crystal & space group & system & theory & theoretical bandgap energy [eV] \\
\hline
Ni4BGe & P4/mmm & - & PBEsol & 0.00 \\
hafnium zirconium oxide (HfZrO₄) & I4₁/a, no. 88 & under biaxial strain of +0.5% in the (001) plane & r2SCAN & 4.73 \\